DFT results

Pt2InZn [Pmmm] / r²SCAN / dimensionless electron–phonon coupling λ_el-ph 0.251 / electron mean free path (EMFP) at 300 K 24.87 nm
NbW [Cmmm], at 5 GPa / GGA-PBEsol / dimensionless electron–phonon coupling λ_el-ph 0.264 / electron mean free path (EMFP) at 300 K 17.28 nm
L12 Ni3Sn / GGA-PBEsol (remark: doubtful) / dimensionless electron–phonon coupling λ_el-ph 0.094 / electron mean free path (EMFP) at 300 K 19.01 nm
ScAg2In intermetallic [Fm-3m] / GGA-PBEsol / dimensionless electron–phonon coupling λ_el-ph 0.334 / electron mean free path (EMFP) at 300 K 7.973 nm